DFT results

## L12 Pt3Ag, +1.6% (001) biaxial strain
DFT-PBEsol results
remark: without LO-TO splitting
highest zone-center phonon frequency: 205 cm⁻¹

## Ru3Si2 (P-3m1)
PET-OMAD-S (machine-learned potential) results
remark: without LO-TO splitting
highest zone-center phonon frequency: 386 cm⁻¹

## orthorhombic Ca2Ni4B4ON (Cmmm, #65)
DFT-PBEsol results
remark: without LO-TO splitting
highest zone-center phonon frequency: 1261 cm⁻¹

## tetragonal ZrGaZn2 (I4/mmm, #139)
DFT-HSE06 results
remark: without LO-TO splitting
highest zone-center phonon frequency: 222 cm⁻¹

## orthorhombic RuPtO4 (Cmmm, #65)
SevenNet-0 (machine-learned potential) results
remark: without LO-TO splitting
highest zone-center phonon frequency: 647 cm⁻¹

## BeCd2STe2 (P63mc)
DFT-r2SCAN results
remark: without LO-TO splitting
highest zone-center phonon frequency: 584 cm⁻¹

## orthorhombic Ba2PbF6 (Immm, #71)
DFT-r2SCAN results
remark: without LO-TO splitting
highest zone-center phonon frequency: 311 cm⁻¹

## orthorhombic Zr2Fe (Cmcm, #63)
DFT-PBEsol results
remark: without LO-TO splitting
highest zone-center phonon frequency: 243 cm⁻¹